compound & space group & system & theory & formation energy with Fermi level at valence band top (charge +1) [eV] & formation energy with Fermi level at valence band top (charge -1) [eV] & formation energy with Fermi level at valence band top (charge -3) [eV] \\
\hline
BiAuO$_{3}$ & No. 62 & Au vacancy, in equilibrium with the phases into which the crystal would decompose & r2SCAN+rVV10 with HSE06 band edges & 2.00 & 3.20 & 4.96 \\